Simulation summary

PBEsol on HSE06 geometries gives a copper-for-silicon substitution in alpha-quartz silicon dioxide [No. 154] (charge +1, spin 2, about C2 symmetry, nucleus: Cu with 4 O at 1.74 to 1.99 Å, part of the defect and with the most spin) (remark: transition-metal guests' couplings missed their lab check; a lower, rearranged state exists; the orbital term is left out, and may be large) a ⁶³Cu anisotropic hyperfine constant b (A∥ = a + 2b) of 23.4 MHz.